When gaseous MoCpMe(CO)3 (name: tricarbonyl(cyclopentadienyl)(methyl)molybdenum) is calculated with ωB97X-D3(BJ), the energy of zero-point vibrations is 4.042 eV. When inward diffusion of H at the Ir(111) surface (1.7 H atoms/nm², from its most stable site up to 2.15 Å deep to that 2.15 to 4.3 Å deep, no tunneling) is calculated with rev-vdW-DF2 + harmonic transition-state theory, the decimal logarithm of the rate constant k in reciprocal seconds at 200 °C is 9.2, the decimal logarithm of the rate constant k in reciprocal seconds at 300 °C is 9.9 and the decimal logarithm of the rate constant k in reciprocal seconds at 400 °C is 10.4. We ran r2SCAN+rVV10 on polar orthorhombic (Pca21) ZrO2 with Nb on 12.5% of the cation sites and compensating vacancies on 3.12% of the cation sites (stress-free, one quasi-random Zr27Nb4O64 cell, lowest unconstrained path found for polarization reversal in 32 formula units) and found that its transition-state cell volume normalized per cation site is 33.85 Å3 and its calculated E$_{gap}$ (at the transition state) is 3.59 eV. We ran scalar-relativistic r2SCAN on the N–Na pair (neutral atoms, isolated) (ΔE = E$_{pair}$ − ΣE_atom, lowest electronic state identified) (remark: not checked against measurements) and found that its interaction energy at a separation of 0.3 Å is 844.8 eV, its interaction energy at a separation of 0.35 Å is 591.6 eV, its interaction energy at a separation of 0.4 Å is 420.3 eV, its interaction energy at a separation of 0.45 Å is 303.1 eV, its interaction energy at a separation of 0.5 Å is 221.4 eV and its interaction energy at a separation of 0.6 Å is 123.5 eV. When the ligand transfer O* + NbF5 → O-NbF4* + F*, which hands F to a top Si atom (originally bonded to 4 O) on amorphous SiO$_{2}$ containing 1.4 free OH per nm² (periodic surface cell, 1.45 nm² in area) is calculated with r2SCAN+rVV10 (remark: one patch of a glass that a learned potential made; the site is in a strained three-membered ring; the surface is metastable, as it has a lower form), the F-Si separation at the saddle point (bond formed in the reaction) is 1.69 Å, the Nb-O separation at the saddle point (bond formed in the reaction) is 2.19 Å, the niobium-fluorine distance in the transition-state geometry, for the bond that breaks is 2.47 Å and the lower bound on the imaginary-mode wavenumber of the transition state is 85 1/cm. We ran harmonic transition-state theory on RPBE//rev-vdW-DF2 on SiCl$_{3}$I* decomposition to SiCl$_{3}$* + I* on the Si termination of C49-TiSi$_{2}$(021) in the a < c < b cell setting and found that its log10 of the reverse rate coefficient in s⁻¹ per surface site at 300 °C, for unit coverages of the reacting species is 1.1 and its log10 of the reaction probability per gas-surface collision at 300 °C is -9.9. We ran r2SCAN+rVV10 on rutile TiO$_{2}$ with 3 Ga substituting for Ti and 1 Ga interstitial per 12 formula units (lowest-energy configuration found, relaxed to zero stress, space group P1, parent rutile axes with a ≤ b) (remark: this method missed its lab check; the rutile cell can't hold a distortion that may lower it; undoped rutile TiO2 comes out much too soft) and found that its soft-mode frequency along the a axis is 118 1/cm, its soft phonon frequency for polarization along b is 77 1/cm, its frequency of the soft mode polarized along c is 77 1/cm, its relative contribution of the soft mode to the lattice dielectric constant along a is 0.21, its relative contribution of the soft mode to the lattice dielectric constant along b is 0.18 and its soft-mode fraction of the ionic dielectric constant along c is 0.22. We ran LC-ωPBE-D3(BJ)/SMD//B3LYP-D4 with no outer waters on the aqueous conversion of [WO2(C3H3O4)2(H2O)] (distorted octahedral, singlet, ligand bound by 3 carboxyl O, protonated at carboxyl O ×2) to [WO(C3H2O4)(C3H3O4)(OH)] (octahedral, singlet, ligand bound by 4 carboxyl O, protonated at carboxyl O) (balanced by liquid water; ligand, in any protonation state: malonate) (remark: not checked against measurements) and found that its standard-state Gibbs free energy change (25 °C) is -7.8 kJ/mol. When the dissociation of CHF$_{2}$ into CHF and F in the gas phase is calculated with B2GP-PLYP-D3(BJ)//ωB97X-D3(BJ) (remark: not checked against measurements), the bond strength (BDE, 0 K) is 4.90 eV. We ran PBE0-D3(BJ)//ωB97X-D3(BJ) on gaseous (CF3CO)2O (name: trifluoroacetic anhydride) and found that its vertical ionization potential is 11.56 eV and its first adiabatic ionization energy is 10.91 eV. When Al at the Rh(111)/TiN(111) coincidence interface with Ti-terminated TiN (most favorable segregation site, 1 solute per 1.00 nm², supercell with 16:13 surface cells, rotation angle 13.9°, in-plane strains in TiN of -0.4% and -0.4%) is calculated with r2SCAN (remark: an idealized interface, with no sites tried inside the TiN), the shortest Al-Rh distance from the solute is 2.65 Å, the net atomic charge of the Al solute (Bader) is 2.04 e, the magnetic moment of the Al solute (Hirshfeld) is 0.00 μ_B and the aluminum solute atomic volume from Voronoi analysis is 13.9 Å3. When an O atom (bonded to 3 Ga; 2.76 Å from the defect) at an O vacancy holding one H (charge -1; as H on metal; the missing O was bonded to 1 In and 2 Ga; nearest metals Ga at 1.5 Å, Zn at 1.6 Å, Zn at 2.3 Å, Ga at 2.5 Å and Ga at 3.0 Å) in InGaZnO$_{4}$ in the amorphous phase is calculated with r2SCAN (remark: such values missed their lab check; a learned potential made the glass; metals trap two of the electrons, and in HSE06 such forms are almost never as stable as charge +1), the oxygen-17 quadrupolar coupling C_Q is 4.99 MHz and the asymmetry parameter of the nuclear quadrupole interaction is 0.28. When the product complex of the gas-phase reaction HfCpCl3 + Si(NH2)4 → Hf(NH2)CpCl2 + SiCl(NH2)3 (singlet; second reactant: a molecular model of an amino group; surface modeled: silicon nitride) is calculated with ωB97M-V//ωB97X-D3(BJ) (remark: not checked against measurements), the ΔH(298 K) relative to separated reactants is -95.5 kJ/mol. We ran HSE06 on the Ti_W-V_Se defect pair in a free-standing 2H-WSe$_{2}$ monolayer (remark: such values missed their lab check) and found that its transition level ε(2-/1-) measured from the VBM is 1.60 eV, its transition level ε(2-/1-) measured down from the CBM is 0.48 eV and its (-1/-2) transition level referenced to vacuum is -3.88 eV. We ran rev-vdW-DF2 on Ni_5/h-BN monolayer (best structure from the search, no reaction with the substrate) (remark: the same calculation in r2SCAN+rVV10 missed its lab check) and found that its energy released per atom when isolated adatoms aggregate into the cluster (positive if exothermic) is 1.58 eV, its energy required to detach a single atom from the cluster onto the bare surface as an isolated adatom is 1.91 eV, its E$_{form}$ per atom (vs. bulk metal) is 2.16 eV and its energy to split into supported clusters of 3 and 2 atoms is 2.85 eV. We ran r2SCAN+rVV10 on a supported Nb_2 cluster on a single layer of MoS$_{2}$ (energetically preferred flat adsorption geometry) and found that its min. d(Nb–Nb), intracluster is 2.43 Å, its shortest bond length to surface S is 2.28 Å, its cluster net charge from Bader analysis is 1.82 e, its net Hirshfeld spin moment of the cluster is 0.0 μ_B and its cluster/support interaction energy with the isolated cluster kept at its adsorbed geometry (positive for attraction) is 4.33 eV. When an O atom (bonded to 2 In and 2 Zn; 3.91 Å from the defect) at an O vacancy holding one H (charge -1; as H on metal; the missing O was bonded to 2 In and 2 Ga; nearest metals In at 1.5 Å, Zn at 1.7 Å, In at 2.3 Å, Ga at 2.8 Å and Ga at 3.7 Å) in amorphous oxide with a metal composition of In:Ga:Zn = 4:2:3 is calculated with r2SCAN (remark: such values missed their lab check; a learned potential made the glass; metals trap two of the electrons, and in HSE06 such forms are almost never as stable as charge +1), the oxygen-17 quadrupolar coupling C_Q is 2.61 MHz and the asymmetry parameter of the nuclear quadrupole interaction is 0.34. We ran r2SCAN+rVV10 on a surface Co atom (bonded to 7 Si, and to 2 C of the adsorbate; 0.2 Å below the adsorbate-free surface's top heavy atom) beside intact adsorbed hexafluoroacetylacetone (enol) on bare CoSi2(111), ending in a Si-Co-Si trilayer (coverage 0.91 per nm²) and found that its smallest bond length d(Co–Si) is 2.24 Å, its maximum Co–Si bond length is 2.58 Å, its d$_{min}$(Co_surf–C_ads) is 2.07 Å and its longest surface–adsorbate Co–C bond is 2.12 Å. When In1 Nb1 S2 (P$\bar{6}$m2) (r2SCAN lattice parameters and atomic positions) is calculated with HSE06, the resistivity–mean free path product for transport along a, constant-λ approximation is 20.8 ×10⁻¹⁶ Ω m², the c-axis ρ₀λ figure of merit in the constant-mean-free-path approximation is 43.7 ×10⁻¹⁶ Ω m² and the resistivity times electron mean free path (same λ for all states, from the directional mean of the conductivity) is 25.2 ×10⁻¹⁶ Ω m². When Cu hopping between interstitial positions in molybdenum hemicarbide (Mo$_{2}$C) (Pbcn) (lattice constants a < c < b) is calculated with PBEsol on r2SCAN geometries (remark: not checked against measurements), the diffusion barrier along [001] is 1.61 eV, the migration barrier in all three dimensions is 2.32 eV and the solution energy at the highest saddle point, relative to bulk Cu is 5.47 eV. When a vacancy of O next to a vacancy of Zr in monoclinic ZrO2 (P21/c) (charge -3, spin 1/2, on the O site with 3 Zr at a mean 2.09 Å, about C1 symmetry) is calculated with HSE06, the total spin population on the O atoms is 0.28 electrons and the total spin population on the Zr atoms is 0.72 electrons. We ran r2SCAN on r2SCAN+rVV10 geometries on a C atom (bonded to 3 H and N; C-N 1.46 Å) of intact adsorbed Hf(NMe2)4 on a-Si$_{3}$N$_{4}$ with 4.3 NH$_{2}$ sites and 4.3 NH sites per nm² of surface (adsorption density 0.86 nm⁻²) (remark: one small patch, and a learned potential made the glass; the surface is metastable, as it has a lower form; a bond of the surface opens) and found that its ground-state Bader charge of C is 0.32 e, its Bader charge of C with the core hole (hole charge included) is -0.77 e and its adsorbate Bader electron gain in the core-hole state (overstates charge transfer) is 0.10. When diffusion of the interstitial H along the Σ3 (111)[1-10] symmetric tilt grain boundary in CsCl-type RhAl is calculated with r2SCAN (remark: not checked against measurements), the migration energy barrier in the [1$\bar{1}$0] direction is 0.66 eV, the migration energy barrier in the [11$\bar{2}$] direction is 0.66 eV, the lowest-direction migration energy relative to bulk is 0.31 eV and the migration barrier in the easiest direction minus the bulk's, plus the segregation energy is -0.62 eV. When the reaction MoCl5 → MoCl4* + Cl* at a full inhibitor layer of butylphosphonic acid (bound by BuPO3H2 → PC4H10O3* + ½ H2; 5.6 per nm²), less one molecule per cell, on clean TiN(100) surface (1.78 nm² of surface per supercell) is calculated with optB88-vdW//r2SCAN+rVV10 (remark: not checked against measurements; an unconfirmed saddle), the E$_{TS}$ − E(separated reactants) is -0.85 eV and the E$_{TS}$(inhibited) − E$_{TS}$(uninhibited), each at its best site is 4.22 eV. We ran ωB97M-V//ωB97X-D3(BJ) on the gas-phase dissociative ionization e⁻ + PHMe2 → PMe2⁺ + H + 2 e⁻ (remark: not checked against measurements) and found that its thermodynamic threshold (T = 0 K) is 11.16 eV. When Mg3 Pd1 (P6$_{3}$/mmc) (r2SCAN lattice parameters and atomic positions) is calculated with HSE06 + Boltzmann transport with a constant relaxation time (remark: the same calculation in r2SCAN missed its lab check on Hall coefficients for a constant mean free path; a component's sign depends on the scattering that is assumed), the ordinary Hall effect (OHE) coefficient in a weak a-axis magnetic field at 295 K (negative for electrons) is 0.048 ×10⁻¹⁰ m³/C, the low-field ordinary R$_{H}$ (295 K, H ∥ c) is 0.928 ×10⁻¹⁰ m³/C and the orientationally averaged weak-field ordinary Hall coefficient at 295 K is 0.341 ×10⁻¹⁰ m³/C. We ran ωB97M-V//ωB97X-D3(BJ) on gaseous GaCl(OSiH3) (name: chloro(siloxo)gallium) (remark: not checked against measurements) and found that its adiabatic electron affinity E$_{ea}$ is 3.05 eV. We ran HSE06 on wurtzite AlN co-doped with Zn (16.7% of cation sites) and V (8.33% of cation sites) (stress-free, Al$_{36}$Zn$_{8}$V$_{4}$N$_{48}$ SQS supercell, one configuration) (remark: the same calculation in r2SCAN+rVV10 missed its lab check) and found that its thickness-extensional coupling factor squared, k_t² is 5.0 %. When the gas-phase ion-pair formation e⁻ + GaMe(O2CH) → GaMe⁺ + O2CH⁻ + e⁻ is calculated with ωB97M-V//ωB97X-D3(BJ) (remark: not checked against measurements), the thermodynamic threshold (T = 0 K) is 7.46 eV. When Ru_1 on Ag(110) is calculated with transition-state theory on r2SCAN+rVV10 (remark: this method missed its lab check on barriers; the adatom is metastable, as it's lower once it enters or rearranges the surface), the single-path hopping rate in the second most favorable direction at 25 °C is 1e-15 s⁻¹, the single-path hopping rate in the second most favorable direction at 100 °C is 3.6e-10 s⁻¹, the single-path hopping rate in the second most favorable direction at 250 °C is 0.00076 s⁻¹ and the single-path hopping rate in the second most favorable direction at 400 °C is 2.4 s⁻¹. We ran PBEsol on r2SCAN+rVV10 geometries on a vacancy of O at the 180° domain wall on (010) in polar orthorhombic (Pca21) HfO2 (with the tetragonal pattern reversed and the polar layers in register, which is locally Pbca, charge +2, defect at (0.25, 0.75, 0.25) of the non-polar parent's cell, 3-fold O site, one defect per 53 Å² of wall, wall moving with oxygen staying in its cation tetrahedron) (remark: not checked against measurements; the top may be too high, as the path runs back on itself; uncorrected for its images' field, which can attract the wall) and found that its energy barrier for the domain wall to step through the defect in the easier direction is 0.568 eV, its activation energy for the domain wall to step through the defect (harder direction) is 0.656 eV, its overall energy barrier for the domain wall to pass the defect, easier direction is 1.980 eV and its overall migration barrier of the domain wall past the defect in the harder direction is 1.980 eV. We ran harmonic transition-state theory on RPBE//rev-vdW-DF2 on the I-transfer step from adsorbed WI$_{2}$ to the W(110) surface, WI$_{2}$* → WI* + I* (remark: a bond is so stretched that an adsorbate may be little more than its pieces; the path may not begin at the reactant's pose) and found that its log10 k$_{f}$(200 °C) in s⁻¹ is 8.3, its log10 k$_{f}$(300 °C) in s⁻¹ is 9.0 and its log10 k$_{f}$(400 °C) in s⁻¹ is 9.5.